Simulation summary

Re₂S₂TeSe [Imm2]
functional: LAK
excess enthalpy over a mechanical mixture of F4̄3m ReSTe and F4̄3m ReSSe: 12.01 meV per atom